Simulation summary

GGA-PBEsol predicts that ferrous oxide [P6_3/mmc, #194] (↑↑↓) (remark: doubtful) has a ΔE vs. the FM-start solution of 89.10 meV per Fe atom. AM05 predicts that the Fe-Ir compound FeIr2 [P-3m1, #164] (spin spiral with a rotation angle of 120°) (remark: doubtful) has a ΔE vs. the FM-start solution of -24.24 meV per Fe atom.